{"formula": "O6Sb2W", "sg": "P-1, #2", "case": "Sn(Sb), 2i Wyckoff site with reduced coordinates (0.38, 0.92, 0.33)", "xc": "r2SCAN with HSE06 band edges", "number of unpaired spins in charge state +1": 0.00, "number of unpaired spins in charge state 0": 1, "number of unpaired spins in charge state -1": 0.00}
{"formula": "Cd2Ge2As3P", "sg": "C2", "case": "P vacancy", "xc": "r2SCAN+rVV10 with HSE06 band edges", "number of unpaired spins in charge state 0": 1, "number of unpaired spins in charge state -1": 0.00}
{"formula": "3C-SiC", "sg": "F-43m", "case": "Ni on C's site", "xc": "r2SCAN with HSE06 band edges", "number of unpaired spins in charge state +2": 0.00, "number of unpaired spins in charge state +1": 1, "number of unpaired spins in charge state 0": 0.00}
{"formula": "yttrium tungsten nitride (YWN3)", "sg": "C2/c, #15", "case": "Y(i)", "xc": "r2SCAN with HSE06 band edges", "remark": "further charges may be stable", "number of unpaired spins in charge state +3": 0.00, "number of unpaired spins in charge state +2": 1, "number of unpaired spins in charge state +1": 0.00}